Computed values

- cubic Zr₆PtPd (space group Pm3̄): hybrid DFT (HSE06) formation energy per atom -0.47 eV atom⁻¹